- Ga1 Pt2 Ti3 (P4/mmm): DFT (r2SCAN) formation energy -0.83 eV/atom